{"compound": "bare monoclinic HfO2(001)", "system": "surface Hf atom (bonded to 5 O, and to F of the adsorbate; 1.4 Å below the adsorbate-free surface's top heavy atom) beside intact adsorbed CHF3, coverage 0.95 per nm²", "method": "HSE06 ΔSCF on r2SCAN+rVV10 geometries", "remark": "its lab check passed, but had no case like this; the surface is metastable, as it has a lower form; its calibration, in a metal, may not carry over; a bond of the surface opens; less sure for a transition metal in a compound", "Hf 4f7/2 core-level binding energy (CLBE, from the surface's pre-adsorption vacuum level, aligned to one measured peak) [eV]": 22.40}